First-principles data

Crystal	Space group	Case	Method	Result
trigonal La9In3C2	P-3m1	neutral N interstitial (N_i), 28-atom supercell, referenced to the pure elements	PET-OMAD-S (machine-learned potential)	formation energy -2.2 eV
monoclinic Pb2Sn2Te3Se	Cm	-	vdW-DF-C09	theoretical band gap 0.4 eV
cubic Pd2ZnIn(110) surface	Fm-3m	t_film = 4.4 Å	r²SCAN	density of states within about 0.2 eV of the Fermi level 0.418 states/eV per atom
orthorhombic Ni3AgCu4	Pmm2	neutral Ni on the Ag site (NiAg), 32-atom supercell, referenced to the pure elements	r²SCAN	formation energy -0.4 eV